DFT results

Within PET-OMat-S (machine-learned potential), Mo1 N2 Ta3 (#156) is found to have a lowest ω$_{opt}$(Γ) (< 0 if imaginary) of 39.12 1/cm.
Within Stillinger-Weber (force field), Cd3 Se1 Te3 Zn1 (#160) ((10-10) plane strained biaxially by -0.75%) is found to have a lowest ω$_{opt}$(Γ) (< 0 if imaginary) of 39.58 1/cm.
Within HSE, H6 Pt1 Zn1 (#148) is found to have a lowest ω$_{opt}$(Γ) (< 0 if imaginary) of -48.28 1/cm.
Within DFT-LDA, Ag2 Ba1 Pt3 (#191) (using the BaPt$_{3}$Cu$_{2}$ cell parameters) is found to have a lowest ω$_{opt}$(Γ) (< 0 if imaginary) of 44.18 1/cm.
zinc zirconate (#62) was studied in rigid-ion Morse (force field), where its lowest ω$_{opt}$(Γ) (< 0 if imaginary) equals -27.40 1/cm.
C6 Hf1 Nb3 Ta2 (#156) was studied in MACE-MPA-0 (machine-learned potential), where its lowest ω$_{opt}$(Γ) (< 0 if imaginary) equals 79.06 1/cm.
Within r²SCAN, rubidium hydrogen sulfide (#11) (+1.5% biaxial strain parallel to (010), zero out-of-plane strain) is found to have a lowest ω$_{opt}$(Γ) (< 0 if imaginary) of 36.05 1/cm, a mean electronic dielectric constant ε$_{∞}$ of 2.608 and a static refractive index n(0) averaged over directions of 1.615.
Within GGA-PBEsol, NaLaSe2 (P-3m1) is found to have a lowest ω$_{opt}$(Γ) (< 0 if imaginary) of 77.91 1/cm, a mean electronic dielectric constant ε$_{∞}$ of 5.962, a Tr(κ$_{L}$)/3 at 300 K of 2.008 W/m·K, a phonon thermal conductivity perpendicular to the c-axis at 300 K of 2.568 W/m·K, a lattice contribution to the c-axis thermal conductivity at 300 K of 0.888 W/m·K and a direction-averaged lattice contribution to the thermal conductivity at 300 K with every element isotopically pure of 2.021 W/m·K.
Ag1 Cu1 In2 Te4 (#121) ((001) plane strained biaxially by -1%) was studied in PET-OMat-S (machine-learned potential), where its lowest ω$_{opt}$(Γ) (< 0 if imaginary) equals 36.06 1/cm.
I1 O2 Pb1 Sb1 (#107) was studied in r²SCAN, where its lowest ω$_{opt}$(Γ) (< 0 if imaginary) equals 60.22 1/cm.
Al1 Mg5 Pd1 (#123) was studied in GGA-PBEsol, where its lowest ω$_{opt}$(Γ) (< 0 if imaginary) equals 122.6 1/cm, its ρ$_{ab}$ (phonon-limited, 300 K) equals 6.343 μΩ·cm, its e-ph resistivity at 300 K (I ∥ c) equals 7.897 μΩ·cm, its λ$_{e}$-ph equals 0.243 and its mean free path of electrons at 300 K equals 19.75 nm.
SrNi2Al3 (P6/mmm) was studied in r²SCAN, where its lowest ω$_{opt}$(Γ) (< 0 if imaginary) equals 101.0 1/cm.
Within MACE-MPA-0 (machine-learned potential), Al1 In3 N1 P3 (#8) (+3.6% shear, axes [001] and [010]) is found to have a lowest ω$_{opt}$(Γ) (< 0 if imaginary) of 57.62 1/cm.
Ba2CoAl (R3m) (on the lattice of Ba2CoGa) was studied in HSE, where its lowest ω$_{opt}$(Γ) (< 0 if imaginary) equals 28.94 1/cm.
Within DFT-LDA, rock-salt PbSe (Fm-3m) (+4.5% shear strain between [110] and [001]) is found to have a lowest ω$_{opt}$(Γ) (< 0 if imaginary) of 58.42 1/cm.
Within GGA-PBEsol, Ag1 Cl5 Li4 (#160) is found to have a lowest ω$_{opt}$(Γ) (< 0 if imaginary) of 20.92 1/cm, a mean electronic dielectric constant ε$_{∞}$ of 2.807, a static refractive index n(0) averaged over directions of 1.675 and a signed birefringence (n$_{ε}$ − n$_{ω}$) of -0.008.